First-principles data

VNi8 (I4/mmm)
functional: PBEsol
remark: the magnetic order is undecided
net magnetization: 0.15 μB/atom

calcite lutetium orthoborate
functional: DD-r2SCANH with spin-orbit coupling
calculated energy band gap: 8.61 eV

Ta6NbW3(10-2) slab (P2_1/m)
functional: r2SCAN
workfunction: 4.78 eV

TiSeI(001) slab (P2_1/m)
functional: r2SCAN+rVV10
γ_surf: 0.14 J m-2

α-dibismuth tritelluride
functional: r2SCANh
formation energy per atom: -0.27 eV atom⁻¹
experimental value: formation enthalpy -77.4 kJ/mol (298 K)

Hg4CdTe4Se (I-4)
functional: HSE06
remark: without spin-orbit coupling
calculated energy band gap: 0.21 eV

Sr2CuO4 (I4/mmm)
functional: r2SCAN
net magnetization: 0.00 μB/atom

Cd12Zn4Se15S (R3m)
functional: r2SCAN+rVV10
net magnetization: 0.00 μB/atom